DFT results

Compound & Symmetry & System & expt. & Method & Result \\
\hline
BeV3N4 & P63mc & - & - & DFT-r2SCAN & density 5.43 g/cm³; states at Fermi level 0.199 per eV per atom \\
orthorhombic bismuth scandium oxide (BiSc$_{3}$O$_{6}$) & #19 & - & - & r²SCAN+rVV10 & density 5.79 g/cm³; energy above competing phases 46 meV/atom; cohesive energy 6.45 eV/atom \\
rhombohedral Cs$_{2}$Rb$_{6}$AuTl$_{6}$In$_{5}$ & #148 & - & - & r²SCAN+rVV10 & density 5.75 g/cm³; energy above competing phases 10 meV/atom; cohesive energy 2.12 eV/atom \\
orthorhombic BaTa$_{3}$Zn$_{5}$ intermetallic & #64 & - & - & DFT-r2SCAN & density 9.53 g/cm³; energy above competing phases 35 meV/atom; cohesive energy 3.84 eV/atom; states at Fermi level 0.45 per eV per atom \\
monoclinic strontium molybdenum oxide (Sr$_{2}$Mo$_{2}$O$_{5}$) & #12 & - & - & DFT-r2SCAN & density 6.10 g/cm³; energy above competing phases 51 meV/atom; cohesive energy 5.71 eV/atom; states at Fermi level 0.26 per eV per atom \\
tetragonal ScPt$_{4}$Al intermetallic & #139 & - & - & DFT-r2SCAN & density 15.41 g/cm³; energy above competing phases -1 meV/atom; cohesive energy 6.18 eV/atom; states at Fermi level 0.26 per eV per atom \\
Ni3Pt4 & I4/mmm & - & - & DFT-r2SCAN & density 16.93 g/cm³; energy above competing phases 39 meV/atom; cohesive energy 5.33 eV/atom; states at Fermi level 0.73 per eV per atom \\
monoclinic K$_{4}$CdAsP & #11 & - & - & DFT-r2SCAN & density 2.39 g/cm³; energy above competing phases 0 meV/atom; cohesive energy 2.05 eV/atom \\
Mg2Al2O5 & Cm & - & - & DFT-r2SCAN & density 3.60 g/cm³; energy above competing phases 43 meV/atom; cohesive energy 5.91 eV/atom \\
triclinic LiCrHP$_{2}$O$_{7}$ & #2 & - & - & r²SCAN+U & density 2.94 g/cm³; energy above competing phases 74 meV/atom \\
monoclinic barium manganese fluoride (BaMn$_{4}$F$_{11}$) & #4 & - & - & DFT-r2SCAN & density 4.21 g/cm³; energy above competing phases 24 meV/atom; cohesive energy 4.67 eV/atom \\
monoclinic lanthanum iron vanadium oxide (La$_{2}$FeVO$_{6}$) & #14 & - & - & r²SCAN+U & density 6.54 g/cm³; energy above competing phases 7 meV/atom \\
trigonal indium silicide (InSi$_{6}$) & #164 & - & - & DFT-r2SCAN & density 3.28 g/cm³; energy above competing phases 153 meV/atom; cohesive energy 4.19 eV/atom; states at Fermi level 0.24 per eV per atom \\
trigonal gallium boride (GaB) & #147 & no spin & - & DFT-r2SCAN & density 5.38 g/cm³; cohesive energy 4.21 eV/atom; states at Fermi level 0.23 per eV per atom \\
orthorhombic CaMgCo$_{2}$Cu$_{2}$ intermetallic & #44 & - & - & DFT-r2SCAN & density 5.67 g/cm³; energy above competing phases 131 meV/atom; cohesive energy 3.46 eV/atom; states at Fermi level 0.54 per eV per atom \\
monoclinic tungsten germanide (W$_{3}$Ge) & #12 & no spin & - & DFT-r2SCAN & density 16.51 g/cm³; cohesive energy 6.81 eV/atom; states at Fermi level 0.498 per eV per atom \\
triclinic Sr$_{2}$RuIO$_{6}$ & #2 & - & - & DFT-r2SCAN & density 5.35 g/cm³; energy above competing phases 42 meV/atom; cohesive energy 4.66 eV/atom; states at Fermi level 0.10 per eV per atom \\
trigonal scandium aluminum niobium telluride (ScAlNb$_{2}$Te$_{6}$) & #164 & - & - & r²SCAN+rVV10 & density 6.03 g/cm³; energy above competing phases 36 meV/atom; cohesive energy 4.40 eV/atom; states at Fermi level 0.21 per eV per atom \\
orthorhombic silver hafnium oxide (Ag$_{2}$HfO$_{3}$) & #71 & - & - & DFT-r2SCAN & density 9.24 g/cm³; energy above competing phases 133 meV/atom; cohesive energy 5.28 eV/atom \\
Cs2Se & Fm-3m & - & Cs2Se (phase not stated): density 4.39 g/cm³ (pycnometric), cohesive energy 2.85 eV per atom (heats of formation) & DFT-r2SCAN & density 3.80 g/cm³; energy above competing phases -173 meV/atom; cohesive energy 2.58 eV/atom \\
orthorhombic potassium oxide (K$_{2}$O) & #70 & - & K2O (Fm-3m): density 2.35 g/cm³, cohesive energy 2.72 eV per atom (heats of formation) & DFT-r2SCAN & density 2.43 g/cm³; energy above competing phases 181 meV/atom; cohesive energy 2.50 eV/atom \\
Cu6Sn5O16 & P-1 & - & - & r²SCAN+rVV10 & density 6.79 g/cm³; cohesive energy 4.62 eV/atom \\
NdRu₂O₅ & #62 & - & - & DFT-r2SCAN & density 7.78 g/cm³; energy above competing phases 52 meV/atom; states at Fermi level 0.28 per eV per atom \\
monoclinic GeIrF$_{8}$ & #9 & - & - & r²SCAN+rVV10 & density 5.78 g/cm³; energy above competing phases 5 meV/atom; cohesive energy 3.96 eV/atom \\